At the r2SCAN+rVV10 level, a (110) slab of La4YSe5 (I4/mmm, no. 139) (11.9 Å thick film) shows a density of states within about 0.2 eV of the Fermi level of 0.624 states/eV per atom.
According to vdW-DF3-opt2, the point defect Hf_Zr in Tl2PbZrSe4 (C2/c, no. 15) (on 1 of 4 sublattice sites) (remark: doubtful: it includes the strain energy of another functional's geometry) has a substitution energy of 0.05 eV.
According to HSE06, a (101) slab of Ti3MoCo2 (P4/mmm, no. 123) (8.6 Å thick film) has a work function of 3.97 eV.
At the rVV10 level, a sheet of BaSeS (Cmcm) (2 layers) shows an electron affinity of 3.74 eV.
At the r2SCAN level, a (101) slab of Mg8Bi (I4/mmm, no. 139) (12.1 Å thick film) shows a mean distance to the nearest neighbour of 3.106 Å, a distance between the film's outermost nuclei of 10.54 Å and a shortest distance between two atoms of 3.050 Å.
At the HSE06 level, the point defect V_Yb (q = 0) in YbNi2Si2 (I4/mmm, no. 139) (25 atoms per supercell, pure elements as reference) (remark: doubtful: it includes the strain energy of another functional's geometry) shows a formation energy of 3.71 eV.
At the r2SCAN+rVV10 level, Fe3Ni5 (Cmmm) shows a density of states within about 0.4 eV of the Fermi level of 0.633 states/eV per atom, a spin polarisation near the Fermi level of -57.36 % and a largest spin moment on one atom of 3.107 μB.
According to HSE06, Te substituting for S in HfZrCS (P-3m1) (1 in 8) has a substitution energy of 2.73 eV.